diamond cubic silicon, O-O pair (O_i–O_i), charge state 0, Cs symmetry; RPBE at r2SCAN's lattice; mean distance from O to 2 Si neighbours (for one of the defect's two O, 64-site cell, one k-point): 1.655 Å; mean distance from O to 2 Si neighbours (for the other of the defect's two O, 64-site cell, one k-point): 1.665 Å